Q: What does PBE0-D3(BJ)//ωB97X-D3(BJ) give for gaseous GeHF2Cl (name: chlorodifluorogermane) (remark: not checked against measurements)?
A: The adiabatic ionization energy is 11.96 eV, the electron affinity E(optimized neutral) − E(optimized anion) is 1.06 eV and the first VDE of the corresponding monoanion is 3.18 eV.

Q: What does DFT-LDA give for calcium- and silicon-codoped wurtzite Al$_{0.67}$Sc$_{0.33}$N, with 2.08% and 2.08% of cation sites occupied, respectively (stress-free, Al$_{30}$Sc$_{16}$SiCaN$_{48}$ SQS supercell, one configuration)?
A: The piezoelectrically stiffened longitudinal sound velocity along the c axis is 8.53 km s⁻¹.

Q: What does HSE06 hybrid DFT give for interstitial Ag in zinc-blende GeSi (F-43m) (with the pure elements as reservoirs) (remark: a lower state may be missing; not checked against measurements)?
A: The formation energy with the Fermi level at midgap is 2.42 eV, the stable charge state q at midgap E$_F$ is 1 e, the formation energy E$_f$ of the defect with charge +1 for a Fermi level at the top of the valence band is 1.88 eV and the formation energy E$_f$ of the defect with charge 0 for a Fermi level at the top of the valence band is 2.94 eV.

Q: What does r2SCAN+rVV10 give for halite-structured Al$_{0.75}$Sc$_{0.25}$N with a cation-site Zn occupancy of 12.5% and compensating nitrogen vacancies making up 4.17% of the N sublattice (stress-free, Al$_{30}$Sc$_{12}$Zn$_6$N$_{46}$ SQS supercell, one configuration) (remark: this method missed its lab check)?
A: The total energy difference with respect to the wurtzite phase is 109.2 meV per formula unit.